Calculated properties

With HSE06+D3(BJ), we obtain for C₄H₆Cl₁₀Si₄ (space group P1̄) (at 4 GPa) a softest optical mode frequency at q = 0 (negative if unstable) of 69.56 cm^-1.
Calculations on Fe4Co3MnB4 (space group Amm2) with DFT-r2SCAN yield a calculated density of 7.609 g/cm^3, a ⟨dNN⟩ of 2.110 angstrom, a cell parameter a of 7.175 angstrom, a b lattice parameter of 4.216 angstrom, a unit-cell edge length c of 7.190 angstrom and an average distance from the Mn site to its 15 nearest neighbors of 2.501 angstrom.
Calculations on Ni₃PdZr₂HfAs₄ (space group Pm) with SevenNet-l3i5 (machine-learned potential) yield a V/N of 16.8 Å^3/atom.
Calculations on CuCo₃Nb₂ (space group R3̄m) with SevenNet-0 (machine-learned potential) yield a formation energy per atom of -0.06 eV/atom.
With GFN1-xTB (tight binding), we obtain for V3MoC4 (space group I4/mmm) a relative energy vs. P4/mmm ordering of -31.91 meV per atom.
Calculations on POI₃ (space group Pmn2₁) (+1.5% uniaxial deformation along [001]) with PBEsol+D3 (remark: doubtful: it relaxed to a cell whose proportions differ from the given one's by over 8%) yield a calculated minimum direct band gap of 1.585 eV.
With DFT-PBEsol, we obtain for Hf₃In₂N₄ (space group P3̄m1) a density of states within about 0.2 eV of the Fermi energy of 0.226 states/eV per atom.
Calculations on cubic double perovskite WZnBa₂O₆ with DFT-HSE06 yield a formation energy per atom of -2.53 eV/atom.
With vdW-DF3-opt2, we obtain for GaAu₃Ba (space group I4mm) a density of states within about 0.2 eV of the Fermi energy of 0.460 states/eV per atom.
Calculations on Pb2CdS2Se (space group Imm2) (+2.25% shear strain between [001] and [100]) with evGW0@r²SCAN yield a calculated energy band gap of 1.15 eV.
With HSEsol, we obtain for CdNi₂Sc₃ (space group P4/mmm) a softest optical mode frequency at q = 0 (negative if unstable) of 81.44 cm^-1.
Calculations on PdRhLa₂B₂N₂ (space group P4̄m2) with HSE12 (remark: without LO-TO splitting) yield a highest phonon wavenumber at q = 0 (without LO–TO splitting) of 1063 cm^-1.
Calculations on Ti6W5Ru (space group Immm) with DFT-r2SCAN yield a calculated density of 11.54 g/cm^3, a ⟨dNN⟩ of 2.698 angstrom, a cell parameter a of 4.447 angstrom, a b lattice parameter of 6.365 angstrom, a unit-cell edge length c of 13.29 angstrom and an average distance from the Ti site to its 8 nearest neighbors of 2.732 angstrom.
With DFT-PBEsol, we obtain for ScNiC2 (space group P4/nmm) a V/N of 10.0 Å^3/atom.
With DFT-PBEsol, we obtain for PdFe₄Hf (space group F4̄3m) a density of states within about 0.2 eV of the Fermi energy of 0.990 states/eV per atom, a DOS spin polarization near EF of -20.90 %, an arithmetic mean of the Voigt and Reuss shear moduli of 99.94 GPa, a Young's modulus E in the Hill approximation of 254.1 GPa, a C11 of 294.0 GPa and a C12 of 130.8 GPa.
Calculations on CuPt₄Ni₃ (space group P4/mmm) (+1% uniaxial deformation along [001]) with DFT-r2SCAN (remark: doubtful) yield a V/N of 13.3 Å^3/atom.
Calculations on Co₂Ni₃ (space group Cmmm) (using the Rh₃Co₂ cell parameters) with DFT-r2SCAN yield a calculated energy band gap of 0.00 eV.
With PET-OMAD-S (machine-learned potential), we obtain for Pb₅SnSeTe₅ (space group Cm) (remark: without LO-TO splitting) a highest phonon wavenumber at q = 0 (without LO–TO splitting) of 117 cm^-1.
With DFT-PBEsol, we obtain for Nb (space group Pm3̄n) a density of states within about 0.2 eV of the Fermi energy of 1.424 states/eV per atom.
With OFR2, we obtain for Ir₂MnSi (space group Fm3̄m) a magnetic moment per atom of 1.25 Bohr magnetons per atom.
With MACE-MPA-0 (machine-learned potential), we obtain for Ni₆Fe₅Si (space group C2/m) a V/N of 11.3 Å^3/atom.
With r²SCAN+D3(BJ), we obtain for HfPtSe4 (space group C2/m) a V/N of 23.7 Å^3/atom.
Calculations on Cr₂InLuO₈ (space group P3̄m1) with DFT-PBEsol yield a formation energy per atom of -2.11 eV/atom.
With DFT-HSE06, we obtain for Ag₃NiCo₃Ru (space group P1) (47% unlike-species pairs, P1 ordering) a calculated energy band gap of 0.00 eV.